First-principles data

Within PET-OMAD, harmonic, on a structure that the potential relaxed and DFT didn't, Ba2Ru2B2H (P-4m2) is found to have a wavenumber of the lowest-lying q = 0 optical phonon computed with an ML potential (negative for an unstable mode) of 42 cm^-1, a highest zone-centre mode wavenumber from an ML force field neglecting LO/TO splitting of 795 cm^-1, a minimum phonon frequency over cell-doubling q-points with a machine-learned interatomic potential (negative values denote imaginary frequencies) of 10 cm^-1, a most negative phonon frequency (MLIP, 0 if no imaginary modes) of 0 cm^-1, a maximum phonon frequency (machine-learning potential) of 806 cm^-1 and a ⟨ωph⟩ (ML potential) of 316 cm^-1.

SnCdTl₂Te₄ (I-42m, no. 121) (element: Tl) was studied in PET-MAD, harmonic (on a structure that the potential relaxed and DFT didn't), where its wavenumber of the lowest-lying q = 0 optical phonon computed with an ML potential (negative for an unstable mode) equals 14 cm^-1, its highest zone-centre mode wavenumber from an ML force field neglecting LO/TO splitting equals 185 cm^-1, its minimum phonon frequency over cell-doubling q-points with a machine-learned interatomic potential (negative values denote imaginary frequencies) equals 10 cm^-1, its most negative phonon frequency (MLIP, 0 if no imaginary modes) equals 0 cm^-1, its maximum phonon frequency (machine-learning potential) equals 187 cm^-1 and its ⟨ωph⟩ (ML potential) equals 77 cm^-1.

Ag₄RbTe₃ (P4/mmm, no. 123) (element: Rb) was studied in PET-MAD, harmonic (on a structure that the potential relaxed and DFT didn't), where its wavenumber of the lowest-lying q = 0 optical phonon computed with an ML potential (negative for an unstable mode) equals 34 cm^-1, its highest zone-centre mode wavenumber from an ML force field neglecting LO/TO splitting equals 129 cm^-1, its minimum phonon frequency over cell-doubling q-points with a machine-learned interatomic potential (negative values denote imaginary frequencies) equals 15 cm^-1, its most negative phonon frequency (MLIP, 0 if no imaginary modes) equals 0 cm^-1, its maximum phonon frequency (machine-learning potential) equals 139 cm^-1 and its ⟨ωph⟩ (ML potential) equals 78 cm^-1.

Within a learned potential, harmonic, on a structure that the potential relaxed and DFT didn't, Sn₂Cd₂Sr (I4/mmm, no. 139) (element: Sr) is found to have a wavenumber of the lowest-lying q = 0 optical phonon computed with an ML potential (negative for an unstable mode) of -49 cm^-1, a highest zone-centre mode wavenumber from an ML force field neglecting LO/TO splitting of 180 cm^-1, a minimum phonon frequency over cell-doubling q-points with a machine-learned interatomic potential (negative values denote imaginary frequencies) of -32 cm^-1, a most negative phonon frequency (MLIP, 0 if no imaginary modes) of -49 cm^-1 and a maximum phonon frequency (machine-learning potential) of 180 cm^-1.

Within a learned potential, harmonic, on a structure that the potential relaxed and DFT didn't, SnBeF₄ (C2, no. 5) is found to have a wavenumber of the lowest-lying q = 0 optical phonon computed with an ML potential (negative for an unstable mode) of 68 cm^-1, a highest zone-centre mode wavenumber from an ML force field neglecting LO/TO splitting of 849 cm^-1, a minimum phonon frequency over cell-doubling q-points with a machine-learned interatomic potential (negative values denote imaginary frequencies) of -29 cm^-1, a most negative phonon frequency (MLIP, 0 if no imaginary modes) of -29 cm^-1 and a maximum phonon frequency (machine-learning potential) of 944 cm^-1.

ordered LaIn₀.₂₅Al₀.₇₅ (Amm2, no. 38) was studied in PET-MAD, harmonic (on a structure that the potential relaxed and DFT didn't), where its wavenumber of the lowest-lying q = 0 optical phonon computed with an ML potential (negative for an unstable mode) equals 63 cm^-1, its highest zone-centre mode wavenumber from an ML force field neglecting LO/TO splitting equals 286 cm^-1, its minimum phonon frequency over cell-doubling q-points with a machine-learned interatomic potential (negative values denote imaginary frequencies) equals 49 cm^-1, its most negative phonon frequency (MLIP, 0 if no imaginary modes) equals 0 cm^-1, its maximum phonon frequency (machine-learning potential) equals 287 cm^-1 and its ⟨ωph⟩ (ML potential) equals 130 cm^-1.

Within a learned potential, harmonic, on a structure that the potential relaxed and DFT didn't, CrTaH₃ (P4/nmm, no. 129) (element: H) is found to have a wavenumber of the lowest-lying q = 0 optical phonon computed with an ML potential (negative for an unstable mode) of 91 cm^-1, a highest zone-centre mode wavenumber from an ML force field neglecting LO/TO splitting of 1428 cm^-1, a minimum phonon frequency over cell-doubling q-points with a machine-learned interatomic potential (negative values denote imaginary frequencies) of 51 cm^-1, a most negative phonon frequency (MLIP, 0 if no imaginary modes) of 0 cm^-1, a maximum phonon frequency (machine-learning potential) of 1492 cm^-1 and a ⟨ωph⟩ (ML potential) of 842 cm^-1.

Within PET-OMat, harmonic, on a structure that the potential relaxed and DFT didn't, Cs2PtHgCd (Immm) is found to have a wavenumber of the lowest-lying q = 0 optical phonon computed with an ML potential (negative for an unstable mode) of 8 cm^-1, a highest zone-centre mode wavenumber from an ML force field neglecting LO/TO splitting of 162 cm^-1, a minimum phonon frequency over cell-doubling q-points with a machine-learned interatomic potential (negative values denote imaginary frequencies) of -18 cm^-1, a most negative phonon frequency (MLIP, 0 if no imaginary modes) of -18 cm^-1 and a maximum phonon frequency (machine-learning potential) of 162 cm^-1.